DFT results

CuCaGe₂O₆(010) in No. 15 by DFT-r2SCAN -> r2SCAN molecular adsorption energy of H₂ -0.14 eV
PbZn15Ge16O48 in R3, (0001) surface by DFT-r2SCAN -> surface energy σ 0.30 J/m2